DFT results

Compound & System & Method & Remark & Shortest Sn-Cu distance [Å] & Shortest Sn-Al distance [Å] & Expansion normal to the boundary, relative to the clean one [Å] \\
\hline
Sn substituting for Cu at the (112)[1-10] symmetric tilt grain boundary in θ-CuAl2 & 1.21 solute atoms per nm² & r²SCAN & may include another fault beside the boundary; a lower structure may exist & 2.59 & 2.70 & 0.18 \\